Computed values

Ge-doped wurtzite AlN with Ge on 6.25% of cation sites and charge-compensating vacancies on 2.08% of cation sites (0 GPa, Al<sub>44</sub>Ge<sub>3</sub>N<sub>48</sub> quasirandom supercell, single configuration) was studied in r2SCAN+rVV10, where its mass density ρ equals 3.449 g/cm^3, its effective polar-mode frequency perpendicular to the c-axis equals 663 cm-1 and its effective IR-active phonon frequency for E ∥ c equals 577 cm-1.
One impact of a neutral 5 eV Ar atom on graphite(0001) (incident at 60° from the normal, on a line that passes 1.62 Å from C at the top and 0.99 Å from C at the top, slab at 0 K) was studied in r2SCAN molecular dynamics (remark: one trajectory, not a mean), where its maximum Ar penetration depth (measured from the highest target atom, negative above it) equals -2.26 Å and its r<sub>min</sub>(projectile–C) over the trajectory equals 2.45 Å.
Within HSE06 hybrid DFT, a fluorine-on-oxygen substitution (F<sub>O</sub>) in cubic Sc<sub>2</sub>O<sub>3</sub> (charge-state-specific ground-state geometry) (remark: not checked against measurements) is found to have an acceptor level (-1/0) above E<sub>v</sub> of 5.37 eV, a dε(0/-1)/dP, referenced to the VBM of 22 meV/GPa and a pressure coefficient of the (0/-1) transition level relative to the conduction band, as depth below the CBM of -13 meV/GPa.
Within CCSD(T)//ωB97X-D3(BJ), the gas-phase dissociation CrMe2 → CrMe + CH3 (remark: not checked against measurements) is found to have a 0 K bond dissociation energy of 2.10 eV.